* chalcopyrite cadmium silicon phosphide, substitutional Na on the Cd site, 1 in 8: PET-OMat-S+D3(BJ) (machine-learned potential) ΔE<sub>sub</sub> 0.45 eV
* Al5P3As2 (C2), (100) surface, 17.6 Å film: r2SCAN γ<sub>surf</sub> 1.62 J m⁻²
* intermetallic Y<sub>3</sub>PdAg<sub>2</sub>(110) slab (#123), 7.5 Å film: HSEsol electron work function 3.23 eV
* BaGa<sub>4</sub>O<sub>7</sub> (barium gallium oxide) (#15), neutral Ga vacancy defect (site 2 of 2), 24-atom cell: HSE06 theoretical largest gap near E<sub>F</sub> 1.981 eV, theoretical energy separation between the highest filled and lowest empty states 1.981 eV, total spin magnetic moment of the cell 3 μ_B, largest atomic spin magnetic moment 0.847 μ_B